Computed values

SiCl2CH3* → CH3* + SiCl2* on Si-terminated Mo5Si3(110) by RPBE//rev-vdW-DF2 → activation barrier from the adsorbed reactant 1.05 eV
reaction RuCp2* → Ru(cyclo[CCHCHCHCH])(Cp)* + H* on Ru(10-15) precovered with 8.9 NH per nm², periodic surface cell of 1.69 square nanometres by r²SCAN+rVV10//rev-vdW-DF2 (remark: the same calculation in rev-vdW-DF2 missed its lab check on clean surfaces' barriers) → activation barrier from the adsorbed reactant 0.66 eV
the reaction HCl* → Cl* + H* on Si-terminated NiSi2(111) precovered with 5.2 Cl per nm², 1.15 nm² cell by RPBE//rev-vdW-DF2 → activation barrier from the adsorbed reactant 0.49 eV, reverse activation barrier from the separately adsorbed products 1.34 eV, energy of the transition state less that on the clean surface, both relative to the gas 0.08 eV
the reaction Mo((CH3)3CN)2(HN(CH3)2)(NH)* → Mo((CH3)3CN)2(NH)* + HN(CH3)2* on Mo/N-terminated β-Mo2N(001) by r²SCAN+rVV10//rev-vdW-DF2 (remark: the same calculation in rev-vdW-DF2 missed its lab check) → activation barrier from the adsorbed reactant 0.36 eV
the reaction Mo(CH2CHCH2)Cp(CO)2* → Mo(cyclo[CCHCHCHCH])(CH2CHCH2)(CO)2* + H* on Mo(111) by r²SCAN+rVV10//rev-vdW-DF2 (remark: the same calculation in rev-vdW-DF2 missed its lab check) → activation barrier from the adsorbed reactant 0.64 eV, energy of the transition state relative to the gas-phase reactant -4.86 eV
formation of CN* and H* from HCN* on the Al/Ir-terminated IrAl(110) slab with Al preadsorbed at an areal density of 15.6 nm⁻², periodic surface cell of 1.02 square nanometres by optB88-vdW//rev-vdW-DF2 (remark: the same calculation in rev-vdW-DF2 missed its lab check on clean surfaces' barriers) → activation barrier from the adsorbed reactant 1.89 eV, energy of the transition state relative to the gas-phase reactant 0.07 eV, energy of the transition state less that on the clean surface, both relative to the gas 0.35 eV
the reaction Ir(CH2CHCH2)(CO)3* → Ir(CO)3* + CH2CHCH2* on Ir(111) precovered with 3.1 CH2CHCH2 per nm², 1.61 nm² cell by r²SCAN+rVV10//rev-vdW-DF2 (remark: the same calculation in rev-vdW-DF2 missed its lab check on clean surfaces' barriers; a bond is so stretched that an adsorbate may be little more than its pieces; a ligand is bound by another atom than usual; the barrier may be far too high, as the path may not begin at the reactant's lowest pose) → activation barrier from the adsorbed reactant 0.86 eV
the reaction SiH3CH3* → SiH2CH3* + H* on Si-terminated tetragonal MoSi2(112) precovered with 4.0 N(CH3)2 per nm², 1.24 nm² cell by rev-vdW-DF2 (remark: this method missed its lab check on clean surfaces' barriers; the barrier may be too high, as the path starts above the reactants' lowest state; the saddle has no imaginary mode on a rigid slab; the barrier may be too low, as DFT didn't follow the whole path) → activation barrier from the adsorbed reactant 1.03 eV, reverse activation barrier from the separately adsorbed products 1.38 eV, energy of the transition state relative to the gas-phase reactant 0.74 eV
elementary step cyclo[CH(CH2CH3)CH2CH2CH2CH2]* → cyclo[C(CH2CH3)CH2CH2CH2CH2]* + H* on the Co/Si-terminated CoSi2(110) surface by optB88-vdW//rev-vdW-DF2 (remark: the same calculation in rev-vdW-DF2 missed its lab check) → activation barrier from the adsorbed reactant 1.34 eV, energy of the transition state relative to the gas-phase reactant 0.53 eV
reaction Al(acac)(CH3)* → Al(acac)* + CH3* on Al/Ru-terminated RuAl(110), acac: acetylacetonate by optB88-vdW//rev-vdW-DF2 (remark: the same calculation in rev-vdW-DF2 missed its lab check; the top lies below the separated reactants or products) → activation barrier from the adsorbed reactant 0.40 eV
the reaction H2* → 2 H* on Ni/Si-terminated NiSi(010) (axes b < a < c) by RPBE//rev-vdW-DF2 (remark: the reactant is unbound in this method, so this means little) → activation barrier from the adsorbed reactant 0.39 eV
dissociation of adsorbed RhF6 into adsorbed RhF5 and adsorbed F on the Si-terminated (011) surface of MnP-type RhSi (b < a < c setting) precovered with 20.2 Rh per nm², periodic surface cell of 1.58 square nanometres by rev-vdW-DF2 (remark: this method missed its lab check on clean surfaces' barriers; an adsorbed state may be short-lived) → activation barrier from the adsorbed reactant 0.30 eV